Q: What does r2SCAN+rVV10 give for orthorhombic perovskite CaCl3K?
A: The bulk modulus B is 27 GPa.

Task: estimate the r2SCAN result for Fe2N (#2).
Answer: bulk modulus B 170 GPa
In the lab, Fe2N (ζ, Pbcn) shows a bulk modulus of 162 GPa.

Task: estimate the r2SCAN result for K2Se2 (P-62m).
Answer: bulk modulus B 17 GPa

Task: estimate the r2SCAN+U+rVV10 result for Cu2O7Sr4 (#14).
Answer: bulk modulus B 109 GPa

Task: estimate the r2SCAN result for Hf3TiC4 (Cmmm).
Answer: bulk modulus B 246 GPa

Task: estimate the r2SCAN result for Be3Te4Zn (#215).
Answer: bulk modulus B 57 GPa

Q: What does r2SCAN give for Na2Sr(SO4)2 (R-3m)?
A: The bulk modulus B is 54 GPa.

Q: What does r2SCAN give for Fe2NiB (I-4)?
A: The bulk modulus B is 217 GPa.